DFT results

PdSb₄Tb₂ (space group P4̄m2, No. 115) by r2SCAN → r2SCAN resistivity of a square wire of width 8 nm at 300 K 41.2 μΩ·cm
D022 Ga₃Ta by r2SCAN → r2SCAN resistivity of a square wire of width 8 nm at 300 K 67.9 μΩ·cm
Nb2BN (space group Cmcm) by r2SCAN → r2SCAN resistivity of a square wire of width 8 nm at 300 K 31.8 μΩ·cm
Sc3GeN2 (space group P63/mmc) by r2SCAN → r2SCAN resistivity of a square wire of width 8 nm at 300 K 40.7 μΩ·cm